At the PBEsol level, the (11-20) face of HgZn<sub>3</sub>S<sub>3</sub>Se (space group R3m) (t<sub>film</sub> = 3.9 Å) shows a surface energy of 0.30 J m-2.
At the PET-OMat-S (machine-learned potential) level, the (100) face of CaCuSn (space group P4/nmm) (t<sub>film</sub> = 4.4 Å) shows a surface energy of 0.73 J m-2.
At the MACE-MPA-0 (machine-learned potential) level, the (11-20) surface of La3Bi2Te (space group P-3m1) (6.9 Å film) shows a surface energy of 0.75 J m-2.
According to HISS, the (110) face of Ir<sub>2</sub>AuZn<sub>3</sub> (space group P4/mmm) (t<sub>film</sub> = 4.4 Å) (remark: doubtful: it includes the strain energy of another functional's geometry) has a surface energy of 1.74 J m-2.